Calculated properties

formula  space group  method  atomic volume [Å³/atom]
SbAl₄N₂As₃  I-4m2, No. 119  HSE  17.7